DFT results

* a-InZnO (In:Zn = 1:1), H atom (neighbours Zn at 1.73 Å (which has 3 O), In at 1.92 Å (5 O); nearest O at 2.78 and 2.79 Å) at interstitial H (charge -1; as H on metal; nearest metals Zn at 1.7 Å, In at 1.9 Å, Zn at 2.9 Å, Zn at 3.3 Å and Zn at 3.4 Å): LAK on r²SCAN geometries (remark: such values missed their lab check, which had only other elements; a learned potential made the glass; usually not the lowest form at this charge; includes a lasting rearrangement of the glass) NQCC C_Q for ²H 0.057 MHz, EFG asymmetry parameter η 0.26
* a-InZnO (In:Zn = 5:1), H atom (neighbours In at 1.71 Å (which has 3 O); nearest O at 2.25 and 2.52 Å) at interstitial H (charge -1; as H on metal; nearest metals In at 1.7 Å, In at 2.5 Å, In at 3.1 Å, In at 3.3 Å and In at 3.4 Å): LAK on r²SCAN geometries (remark: such values missed their lab check, which had only other elements; a learned potential made the glass; usually not the lowest form at this charge; includes a lasting rearrangement of the glass) NQCC C_Q for ²H 0.075 MHz, EFG asymmetry parameter η 0.04
* amorphous In-Ga-Zn-O (In:Ga:Zn = 5:1:3), H atom (neighbours In at 1.96 Å (which has 5 O), In at 1.96 Å (5 O); nearest O at 2.57 and 2.61 Å) at interstitial H (charge -1; as H on metal; nearest metals In at 2.0 Å, In at 2.0 Å, Zn at 2.6 Å, Zn at 3.0 Å and Ga at 3.2 Å): HSE06 on r²SCAN geometries (remark: such values missed their lab check, which had only other elements; a learned potential made the glass; usually not the lowest form at this charge) NQCC C_Q for ²H 0.050 MHz, EFG asymmetry parameter η 0.27
* glassy Ga₂O₃, H atom (of a hydroxyl; nearest O at 0.967 and 2.06 Å; its O has Ga at 1.87 Å (which has 4 O), Ga at 1.98 Å (5 O)) at interstitial H (charge +1; as a hydroxyl; nearest metals Ga at 2.4 Å, Ga at 2.4 Å, Ga at 2.8 Å, Ga at 3.0 Å and Ga at 3.3 Å): LAK on r²SCAN geometries (remark: such values missed their lab check, which had only other elements; a learned potential made the glass) NQCC C_Q for ²H 0.290 MHz, EFG asymmetry parameter η 0.08